Task: estimate the HSE06 hybrid DFT result for interstitial hydrogen near the interface between amorphous Hf0.5Zr0.5O2 and the underlying amorphous SiO2 (0.1 Å deep in the amorphous Hf0.5Zr0.5O2 measured from interface #1, number of bonds: 1 to O for charge +1 e, 1 to Hf for charge -1 e) (remark: one site in one model; shallow levels aren't counted; includes a wider rearrangement of the stack; its depth differs with its charge).
Answer: equilibrium trap charge state with EF at Ev of a-Hf0.5Zr0.5O2 1 e and q at EF = E_CBM of amorphous Hf0.5Zr0.5O2 -1 e